DFT results

Crystal & System & Theory & Remark & Result \\
\hline
step with initial state cyclo[CCCHCHCCHCHCH]* and final state CHCHCCCHCHCCH* on Rh (100) & - & harmonic transition-state theory on rev-vdW-DF2 & this method missed its lab check on barriers & log10 of the forward rate constant in s⁻¹ (200 °C) 5.2; log10 of the forward rate constant in s⁻¹ (300 °C) 6.7; log10 of the forward rate constant in s⁻¹ (400 °C) 7.8; log10 of the backward rate constant in s⁻¹ (300 °C) -4.2 \\
reaction Ru(dmpd)2* → Ru(CH3C(CH2)CHC(CH2)CH2)(dmpd)* + H* on Ru(10-15) precovered with 5.9 O per nm² & 1.69 nm² cell, dmpd: 2,4-dimethylpentadienyl & harmonic transition-state theory on RPBE//rev-vdW-DF2 & the layer rearranges into a higher form than its reference, and a lower one may exist; the search may have missed a lower arrangement of the layer; may be too fast, as any rise to the separated fragments isn't counted; the reactant is unbound in this method, so this means little & log10 of the forward rate constant in s⁻¹ (200 °C) 9.9; log10 of the forward rate constant in s⁻¹ (300 °C) 10.4; log10 of the forward rate constant in s⁻¹ (400 °C) 10.8 \\
Zr(CH$_{3}$)$_{2}$* → Zr(CH$_{3}$)* + CH$_{3}$* on the Si-terminated ZrSi$_{2}$(021) surface (c < a < b) & - & harmonic transition-state theory on r2SCAN+rVV10//rev-vdW-DF2 & the same calculation in rev-vdW-DF2 missed its lab check on barriers; the barrier may be too low, as DFT didn't follow the whole path & log10 of the forward rate constant in s⁻¹ (200 °C) 9.2; log10 of the forward rate constant in s⁻¹ (300 °C) 9.8; log10 of the forward rate constant in s⁻¹ (400 °C) 10.2; log10 of the backward rate constant in s⁻¹ (300 °C, per site at unit coverages) 3.0 \\
reaction of adsorbed acac with adsorbed O to give adsorbed CH$_{3}$C(O)CHC(CH$_{2}$)O and OH on Ir(100) & acac: acetylacetonate & harmonic transition-state theory on r2SCAN+rVV10//rev-vdW-DF2 & the same calculation in rev-vdW-DF2 missed its lab check on barriers & log10 of the forward rate constant in s⁻¹ (200 °C, per site at unit coverages) 3.6; log10 of the forward rate constant in s⁻¹ (300 °C, per site at unit coverages) 5.1; log10 of the forward rate constant in s⁻¹ (400 °C, per site at unit coverages) 6.2; log10 of the backward rate constant in s⁻¹ (300 °C, per site at unit coverages) -0.7 \\
reaction MoCp2* → Mo(Cp)* + (Cp)* on Mo(111) & - & harmonic transition-state theory on rev-vdW-DF2 & this method missed its lab check on barriers; an adsorbate's ring lies on the surface, and has nearly left its metal & log10 of the forward rate constant in s⁻¹ (200 °C) 8.2; log10 of the forward rate constant in s⁻¹ (300 °C) 9.1; log10 of the forward rate constant in s⁻¹ (400 °C) 9.7 \\
reaction AlH(MeCp)* → AlH* + (MeCp)* on Al-terminated D023-ZrAl3(110) & - & harmonic transition-state theory on rev-vdW-DF2 & this method missed its lab check on barriers & log10 of the forward rate constant in s⁻¹ (200 °C) 7.3; log10 of the forward rate constant in s⁻¹ (300 °C) 8.3; log10 of the forward rate constant in s⁻¹ (400 °C) 9.0; log10 of the backward rate constant in s⁻¹ (300 °C, per site at unit coverages) 9.6 \\
the reaction Al(CH3CH(CH2)CH3)3* → Al(CH3CH(CH2)CH3)2* + CH3CH(CH2)CH3* on Al/Ni-terminated NiAl(110) precovered with 1.2 acac per nm² & 1.64 nm² cell, acac: acetylacetonate & harmonic transition-state theory on optB88-vdW//rev-vdW-DF2 & the same calculation in rev-vdW-DF2 missed its lab check on clean surfaces' barriers; the saddle has no imaginary mode on a rigid slab; may be too fast, as any rise to the separated fragments isn't counted & log10 of the forward rate constant in s⁻¹ (200 °C) 10.6; log10 of the forward rate constant in s⁻¹ (300 °C) 11.0; log10 of the forward rate constant in s⁻¹ (400 °C) 11.3; log10 of the reaction probability per collision from the gas (300 °C, if the layer doesn't block it) 0.0 \\
Si$_{3}$H$_{8}$_ads + F_ads → SiH$_{3}$SiH$_{2}$SiH$_{2}$_ads + HF_ads on the Si termination of hexagonal MoSi$_{2}$(10$\bar{1}$1) & - & harmonic transition-state theory on RPBE//rev-vdW-DF2 & the surface itself rearranges & log10 of the forward rate constant in s⁻¹ (200 °C, per site at unit coverages) -6.5; log10 of the forward rate constant in s⁻¹ (300 °C, per site at unit coverages) -3.2; log10 of the forward rate constant in s⁻¹ (400 °C, per site at unit coverages) -0.9 \\
fragmentation of adsorbed COOH into CO and OH adspecies on Al-terminated Ni$_{2}$Al$_{3}$(10$\bar{1}$1) & - & harmonic transition-state theory on RPBE//rev-vdW-DF2 & - & log10 of the forward rate constant in s⁻¹ (200 °C) 6.0; log10 of the forward rate constant in s⁻¹ (300 °C) 7.2; log10 of the forward rate constant in s⁻¹ (400 °C) 8.0; log10 of the backward rate constant in s⁻¹ (300 °C, per site at unit coverages) 0.6 \\
reaction Hf(cyclo[CCHCHCHCH])(NH)Cl* → Hf(NH)Cl* + cyclo[CCHCHCHCH]* on Hf/N-terminated HfN(100) & - & harmonic transition-state theory on RPBE//rev-vdW-DF2 & the saddle has no imaginary mode on a rigid slab; a much lower path may exist; DFT didn't follow the whole path & log10 of the forward rate constant in s⁻¹ (200 °C) -12.0; log10 of the forward rate constant in s⁻¹ (300 °C) -7.6; log10 of the forward rate constant in s⁻¹ (400 °C) -4.4; log10 of the backward rate constant in s⁻¹ (300 °C, per site at unit coverages) 2.7 \\
reaction Al(C2H5)(Cp)* → Al(C2H5)* + (Cp)* on Al/Cu-terminated θ-CuAl2(101) & - & harmonic transition-state theory on RPBE//rev-vdW-DF2 & - & log10 of the forward rate constant in s⁻¹ (200 °C) 11.3; log10 of the forward rate constant in s⁻¹ (300 °C) 11.6; log10 of the forward rate constant in s⁻¹ (400 °C) 11.8; log10 of the backward rate constant in s⁻¹ (300 °C, per site at unit coverages) 9.7 \\
dissociation of adsorbed TiBr$_{4}$ into TiBr$_{3}$* and Br* on Al-terminated Al$_{3}$Ti(110) bearing 7.1 CH$_{3}$ per nm² & 1.4 nm² cell & harmonic transition-state theory on r2SCAN+rVV10//rev-vdW-DF2 & the same calculation in rev-vdW-DF2 missed its lab check on clean surfaces' barriers; an adsorbed state may be short-lived; the layer has a lower arrangement that the search missed; the search may have missed a lower arrangement of the layer; the layer is metastable; getting through the layer probably has a higher barrier; may be too fast, as any rise to the separated fragments isn't counted & log10 of the forward rate constant in s⁻¹ (200 °C) 0.9; log10 of the forward rate constant in s⁻¹ (300 °C) 2.7; log10 of the forward rate constant in s⁻¹ (400 °C) 4.0 \\
Br loss from MoO$_{2}$Br$_{2}$* to give MoO$_{2}$Br* and Br* on the Si-terminated (110) facet of Mo$_{3}$Si already carrying 7.4 Cl adatoms per nm² & 1.35 nm² cell & harmonic transition-state theory on optB88-vdW//rev-vdW-DF2 & the same calculation in rev-vdW-DF2 missed its lab check on clean surfaces' barriers; the layer rearranges into a higher form than its reference, and a lower one may exist; the barrier may be far too high, as the top wasn't joined to the reactant; no saddle, as the path falls straight to the products; may be too fast, as any rise to the separated fragments isn't counted & log10 of the forward rate constant in s⁻¹ (200 °C) 1.7; log10 of the forward rate constant in s⁻¹ (300 °C) 3.4; log10 of the forward rate constant in s⁻¹ (400 °C) 4.6; log10 of the reaction probability per collision from the gas (300 °C, if the layer doesn't block it) -2.2 \\
the reaction CH2C(CH)N* → CH2CN* + CH* on Al/Cu-terminated η2-CuAl(001) (axes b < c < a) & - & harmonic transition-state theory on RPBE//rev-vdW-DF2 & the surface itself rearranges & log10 of the forward rate constant in s⁻¹ (200 °C) -0.5; log10 of the forward rate constant in s⁻¹ (300 °C) 2.1; log10 of the forward rate constant in s⁻¹ (400 °C) 3.8 \\
the reaction SiH3N(CH3)2* → SiH2N(CH3)2* + H* on Ni/Si-terminated NiSi(111) precovered with 6.9 Cl per nm² & 1.16 nm² cell & harmonic transition-state theory on optB88-vdW//rev-vdW-DF2 & the same calculation in rev-vdW-DF2 missed its lab check on clean surfaces' barriers; the surface itself rearranges; the layer rearranges into a higher form than its reference, and a lower one may exist; may be too fast, as any rise to the separated fragments isn't counted & log10 of the forward rate constant in s⁻¹ (200 °C) -1.2; log10 of the forward rate constant in s⁻¹ (300 °C) 1.0; log10 of the forward rate constant in s⁻¹ (400 °C) 2.5; log10 of the reaction probability per collision from the gas (300 °C, if the layer doesn't block it) -10.1 \\
fragmentation CHOH(a) → CH(a) + OH(a) on (210)-oriented HfSi with silicon termination (axis convention b < c < a) & - & harmonic transition-state theory on optB88-vdW//rev-vdW-DF2 & the same calculation in rev-vdW-DF2 missed its lab check on barriers & log10 of the forward rate constant in s⁻¹ (200 °C) 11.8; log10 of the forward rate constant in s⁻¹ (300 °C) 12.1; log10 of the forward rate constant in s⁻¹ (400 °C) 12.3; log10 of the backward rate constant in s⁻¹ (300 °C, per site at unit coverages) -2.6 \\